HfCo2B2 [I4/mmm, no. 139], compare: mixture
functional: RPBE
E_g (RPBE): 0.00 eV